Calculated properties

formula & system & theory & remark & lattice constant along the shortest axis [Å] & median cell edge length [Å] & max(a, b, c) [Å] & cell volume per formula unit [Å^3] & maximum ionic displacement relative to the ideal sites [Å] \\
\hline
brookite TiO2 with 1 Al for Ti and 1 F for O in 8 formula units & lowest arrangement found, stress-free, space group P1 & r²SCAN+rVV10 & not checked against measurements; the brookite cell's phonons weren't tested & 5.098 & 5.419 & 9.125 & 31.51 & 0.14 \\
anatase TiO2 with 1 Er for Ti and 1 Ta for Ti in 8 formula units & lowest arrangement found, stress-free, space group P1 & r²SCAN+rVV10 & not checked against measurements & 3.788 & 3.842 & 10.027 & 36.48 & 0.48 \\
α-PbO2-type TiO2 with 2 B for Ti and 1 O vacancy in 8 formula units & lowest arrangement found, stress-free, space group P1 & r²SCAN+rVV10 & not checked against measurements; the α-PbO2-type cell is probably only metastable; the α-PbO2-type cell is partly reconstructed; the α-PbO2-type cell's phonons weren't tested & 4.526 & 4.853 & 5.519 & 30.21 & 1.82 \\
anatase TiO2 with 4 Al for Ti and 4 Sb for Ti in 8 formula units & lowest arrangement found, stress-free, space group P2/c & r²SCAN+rVV10 & not checked against measurements & 3.794 & 3.794 & 9.428 & 33.93 & 0.08 \\
α-PbO2-type TiO2 with 1 Sc for Ti and 1 Ta for Ti in 16 formula units & lowest arrangement found, stress-free, space group P1 & r²SCAN+rVV10 & not checked against measurements; the α-PbO2-type cell's phonons weren't tested & 4.565 & 4.917 & 5.521 & 30.98 & 0.17 \\
anatase-type TiO2 with Ti-site co-doping by 1 Nd and 1 Ta per 8 formula units & lowest arrangement found, stress-free, space group P1 & r²SCAN+rVV10 & not checked against measurements & 3.768 & 3.810 & 10.397 & 37.30 & 0.73 \\
brookite-phase TiO2 with 1 zinc substituted for titanium and 1 oxygen vacancy for every 8 formula units & lowest arrangement found, stress-free, space group P1 & r²SCAN+rVV10 & not checked against measurements; the brookite cell's phonons weren't tested & 5.170 & 5.447 & 9.233 & 32.48 & 0.47 \\
TiO2 (anatase, 8 f.u.) with Nd on 1 of the Ti sites and 1 H in interstitial positions & lowest arrangement found, stress-free, space group P1 & r²SCAN+rVV10 & not checked against measurements & 3.747 & 3.748 & 10.395 & 36.47 & 0.93 \\
NaNbO3 in its ilmenite form & stress-free, space group R-3 & r²SCAN+rVV10 & not checked against measurements; the ilmenite-type cell's phonons weren't tested & 5.328 & 5.328 & 15.360 & 62.93 & 0.06 \\
TiO2 (anatase, 8 f.u.) with La on 2 of the Ti sites and F on 2 of the O sites & lowest arrangement found, stress-free, space group P-1 & r²SCAN+rVV10 & not checked against measurements; the anatase cell is partly reconstructed & 3.741 & 3.779 & 11.052 & 38.65 & 1.14 \\
anatase-type TiO2 with Ti-site co-doping by 1 Mg and 2 Ta per 16 formula units & lowest arrangement found, stress-free, space group P-4m2 & r²SCAN+rVV10 & not checked against measurements & 3.793 & 3.793 & 9.627 & 34.62 & 0.15 \\
anatase-type TiO2 with Ti-site co-doping by 1 Al and 1 P per 8 formula units & lowest arrangement found, stress-free, space group P1 & r²SCAN+rVV10 & not checked against measurements & 3.644 & 3.852 & 9.594 & 33.66 & 0.61 \\